Simulation summary

Within r2SCAN+SOC + Boltzmann transport with a constant relaxation time, cubic AuLi<sub>3</sub> (space group Fm-3m) (r2SCAN-relaxed structure) (remark: the same calculation in r2SCAN missed its lab check on Hall coefficients for a constant mean free path; the lattice has imaginary phonons at 295 K in one or more functionals; the mean Hall coefficient's sign depends on the scattering that is assumed) is found to have a 295 K ordinary Hall coeff. (low field, − for electrons, + for holes) of 0.811 ×10⁻¹⁰ m³/C.
tetragonal MoNTa (space group P4/nmm) (r2SCAN-relaxed structure) was studied in PBEsol + Boltzmann transport with a constant mean free path (remark: the same calculation in r2SCAN missed its lab check; the lattice has imaginary phonons at 295 K in one or more functionals; so anisotropic that a polycrystal's value can lie far from the mean), where its ordinary low-field Hall coefficient R<sub>H</sub> for B ∥ a at 295 K (negative for electrons) equals -3.50 ×10⁻¹⁰ m³/C, its low-field ordinary R<sub>H</sub> (295 K, H ∥ c) equals -1.42 ×10⁻¹⁰ m³/C and its ordinary R<sub>H</sub> at 295 K (low-field limit, directional average, negative if electron-like) equals -2.81 ×10⁻¹⁰ m³/C.
Within PBEsol + Boltzmann transport with a constant relaxation time, YRe2 (space group P63/mmc) (r2SCAN structure) (remark: the same calculation in r2SCAN missed its lab check on Hall coefficients for a constant mean free path; the mean Hall coefficient's sign depends on the scattering that is assumed) is found to have an ordinary low-field Hall coefficient R<sub>H</sub> for B ∥ a at 295 K (negative for electrons) of 0.291 ×10⁻¹⁰ m³/C, a low-field ordinary R<sub>H</sub> (295 K, H ∥ c) of 6.71 ×10⁻¹⁰ m³/C and an ordinary R<sub>H</sub> at 295 K (low-field limit, directional average, negative if electron-like) of 2.43 ×10⁻¹⁰ m³/C.
Within r2SCAN + Boltzmann transport with electron-phonon scattering, rock-salt ScSe (remark: this method missed its lab check on Hall coefficients for a constant mean free path; the lattice has imaginary phonons at 295 K in one or more functionals; the mean free path is too short for Boltzmann transport to be reliable; the phonons aren't converged) is found to have a 295 K ordinary Hall coeff. (low field, − for electrons, + for holes) of -1.17 ×10⁻¹⁰ m³/C and a Hall mobility limited by electron-phonon scattering at T = 295 K of 1.7 cm²/Vs.
antifluorite Ir<sub>2</sub>P was studied in r2SCAN + Boltzmann transport with electron-phonon scattering (remark: this method missed its lab check on Hall coefficients for a constant mean free path; the lattice has imaginary phonons at 295 K in one or more functionals), where its 295 K ordinary Hall coeff. (low field, − for electrons, + for holes) equals 1.94 ×10⁻¹⁰ m³/C and its Hall mobility limited by electron-phonon scattering at T = 295 K equals 51 cm²/Vs.
hexagonal BaGe<sub>3</sub> (space group P6<sub>3</sub>/mmc) (r2SCAN-relaxed structure) was studied in LAK + Boltzmann transport with a constant mean free path (remark: the same calculation in r2SCAN missed its lab check; so anisotropic that a polycrystal's value can lie far from the mean), where its ordinary low-field Hall coefficient R<sub>H</sub> for B ∥ a at 295 K (negative for electrons) equals -2.13 ×10⁻¹⁰ m³/C, its low-field ordinary R<sub>H</sub> (295 K, H ∥ c) equals -27.0 ×10⁻¹⁰ m³/C and its ordinary R<sub>H</sub> at 295 K (low-field limit, directional average, negative if electron-like) equals -10.4 ×10⁻¹⁰ m³/C.
C15 LuRh<sub>2</sub> (r2SCAN-relaxed structure) was studied in HSE06 + Boltzmann transport with a constant relaxation time (remark: the same calculation in r2SCAN missed its lab check on Hall coefficients for a constant mean free path), where its 295 K ordinary Hall coeff. (low field, − for electrons, + for holes) equals -0.893 ×10⁻¹⁰ m³/C.
C40 TaSi2 (space group P6222) (r2SCAN structure) was studied in r2SCAN + Boltzmann transport with a constant relaxation time (remark: this method missed its lab check on Hall coefficients for a constant mean free path; the mean Hall coefficient's sign depends on the scattering that is assumed), where its ordinary low-field Hall coefficient R<sub>H</sub> for B ∥ a at 295 K (negative for electrons) equals -1.79 ×10⁻¹⁰ m³/C, its low-field ordinary R<sub>H</sub> (295 K, H ∥ c) equals 3.79 ×10⁻¹⁰ m³/C and its ordinary R<sub>H</sub> at 295 K (low-field limit, directional average, negative if electron-like) equals 0.069 ×10⁻¹⁰ m³/C.